## amorphous HfO2 with 6.7×10¹⁴ OH/cm², reaction O-H* + Ru(tmm)(CO)3 → O-Ru(CO)3(tmm·H)* (Ru(tmm)(CO)3 = tricarbonyl(trimethylenemethane)ruthenium) at a full inhibitor layer of (dimethylamino)trimethylsilane (bound by SiMe3(NMe2) + H* → SiC3H9* + C2H7N; 2.5 per nm²), surface cell area 1.19 nm², p = 10 Pa
transition-state theory on rev-vdW-DF2//r²SCAN+rVV10 results
remark: not checked against measurements; from a constrained structure, not a true saddle; one patch of a glass that a learned potential made; the product can fall back, so it assumes a further step that takes 1 s; with estimated vibrations
common logarithm of the net per-site reaction rate in s⁻¹ at 150 °C, competition from other reactions ignored: -25.2
common logarithm of the net per-site reaction rate in s⁻¹ at 250 °C, competition from other reactions ignored: -23.2
common logarithm of the net per-site reaction rate in s⁻¹ at 350 °C, competition from other reactions ignored: -21.8

## ABC-type thermal Ir ALD on Ir(111) (A: Ir(MeCp)(cod), B: O2, C: CH3OH), doses: 10 Pa for 2 s then 100 Pa for 10 s then 100 Pa for 10 s, with 5 s purges, cod: 1,5-cyclooctadiene
a mean-field microkinetic model on optB88-vdW//rev-vdW-DF2 (worse than guessing on published processes) results
remark: this model missed its lab check; the model has no sink for the precursor's carbon, so any that stays limits growth; no growth of Ir; that may be false, as this functional puts deposition too far uphill
net areal density of Ir atoms added per cycle at 300 °C: -0.0053 atoms/nm²

## MgO (magnesium monoxide), (N_{O}–B_{Mg}) defect complex, lowest-energy structure taken separately for each charge
DFT (r2SCAN) results
remark: not checked against measurements
relaxation volume in charge state -2 with the Fermi level at the valence band maximum: 15.6 Å3
relaxation volume in charge state -2 with the Fermi level at the conduction band minimum: -4.0 Å3
min. slope of formation energy vs. (001) biaxial tensile strain across orientational variants of the defect, q = -2, EF = VBM: -322 meV/%
upper bound over defect orientations of the formation energy change per unit tensile biaxial strain in the (001) plane, charge -2, Fermi level at VBM: -176 meV/%
strain sensitivity of the defect formation energy under [110] uniaxial tensile stress, signed minimum over orientations (q = -2, Fermi level at VBM): -153 meV/%
max. dE_f/dε over orientations (uniaxial stress ∥ [110], tensile ε > 0, q = -2, EF = E_VBM): -84 meV/%

## amorphous Si3N4 with 4.3×10¹⁴ cm⁻² NH2 and 4.3×10¹⁴ cm⁻² NH, (benzene)(1,3-cyclohexadiene)ruthenium adsorbed, surface cell area 1.16 nm², p = 10 Pa
transition-state theory on r²SCAN+rVV10 results
remark: not checked against measurements; one patch of a glass that a learned potential made; the slab has a lower form
log10 of the fractional coverage of physisorbed or chemisorbed intact molecules in equilibrium with the gas at 250 °C, not counting reactions: -6.1

## elementary step CH3N(CH)CH2CH2N(CH3)CH3* → CH3N(CH)CH2CH2N(CH2)CH3* + H* at the Al/Co-terminated (110) surface of CoAl
rev-vdW-DF2 results
remark: not checked against measurements
reaction energy for separately adsorbed reactants and products: -0.24 eV

## OsAl in Pm-3m
LAK results
remark: not checked against measurements
SF, summed over both spins: 54.1 Å⁻²
Fermi velocity averaged over the Fermi surface: 8.36 ×10⁵ m/s
Fermi-level DOS per atom: 0.611 states/(eV atom)

## Si in Fd-3m, interstitial Ni at the coherent twin boundary on (111), charge 0
r²SCAN (VASP) results
net atomic charge of Ni from Bader analysis, lowest-energy site in the fault: -0.3 e
minimum Ni–Si separation for the most stable site within the fault: 2.216 angstrom
Bader charge on Ni in the bulk-like region far from the fault: -0.3 e
d_min(Ni–Si) far from the fault: 2.290 angstrom
relaxation volume far from the fault: 4.1 Å3

## intermediate in the gas-phase ligand-exchange reaction Rh(CH2CHCH2)(CO)2 + SiH2Cl2 → RhCl(CO)2 + SiH2ClCH2CHCH2, spin singlet, Rh-C retained and Rh-Cl formed, other reacting bonds absent
ωB97M-V//ωB97X-D3(BJ) results
remark: not checked against measurements
298 K enthalpy referenced to the isolated reactants: 18.6 kJ mol⁻¹

## an isolated pair of neutral K and Sb atoms, lowest electronic state found, relative to the separate atoms
scalar-relativistic Hartree-Fock results
remark: not checked against measurements
interaction energy ΔE_int at 2 Å: 6.662 eV
interaction energy ΔE_int at 2.2 Å: 4.066 eV
interaction energy ΔE_int at 2.4 Å: 2.133 eV
interaction energy ΔE_int at 2.6 Å: 1.028 eV
interaction energy ΔE_int at 2.8 Å: 0.388 eV

## gas-phase dissociation SH(OEt) → S(OEt) + H
ωB97M-V//ωB97X-D3(BJ) results
remark: not checked against measurements
bond dissociation energy (BDE) at 0 K: 3.25 eV

## dissociation of gaseous CuO into Cu and O atoms
B2GP-PLYP-D3(BJ)//ωB97X-D3(BJ) results
remark: not checked against measurements
bond dissociation energy (BDE) at 0 K: 2.68 eV

## AlN (aluminium nitride), (V_{N}–O_{N}) defect complex, charge +1, spin 1/2, about Cs symmetry, nucleus: N with 4 Al at 1.88 to 1.89 Å, 4.75 Å from the atom with the most spin, mean of 2 alike
hybrid DFT (HSE06) results
site-projected net spin of p character (PAW sphere): 0.018 electrons

## reaction NbH3Cp2(g) + 4/3 Si3H8(g) → NbSi2(s) + 2 cyclo[CH(SiH3)CHCHCHCH](g) + 23/6 H2(g)
rev-vdW-DF2 results
remark: this method missed its lab check, putting depositions too far uphill
electronic contribution to the reaction energy: -1.06 eV
reaction free energy at 200 °C with each gas at 1 bar: -3.08 eV
reaction free energy at 300 °C with each gas at 1 bar: -3.47 eV
reaction free energy at 400 °C with each gas at 1 bar: -3.85 eV

## pyridine adsorbed on hydroxylated bixbyite Y2O3(111), with 3.1 bridging OH per nm², associative (non-dissociative) adsorption at 0.52 nm⁻²
rev-vdW-DF2//r²SCAN+rVV10 results
remark: not checked against measurements
adsorption energy E_ads (negative = exothermic): -0.91 eV

## surface-bound TiI3 on aluminum-terminated Al3Ti(110)
detailed balance with unit sticking on optB88-vdW//rev-vdW-DF2 results
remark: the same calculation in rev-vdW-DF2 missed its lab check on binding energies
log10 k_des(200 °C) in s⁻¹: -13.0
log10 k_des(300 °C) in s⁻¹: -7.7
log10 k_des(400 °C) in s⁻¹: -3.9

## pristine Si–O bond near the a-SiO2/a-InGaZnO4 interface (structural model 2), 2.1 Å into the amorphous SiO2 from interface 1, total charge 0, reaction: Si-O + a free H atom → Si• + H-O
HISS results
remark: one path at one site in one model; an end point may not be fully relaxed; a higher saddle may be missing; more than one step, with one saddle converged; not checked against measurements
energy of the transition state relative to the neutral site alone and a free H atom: 1.12 eV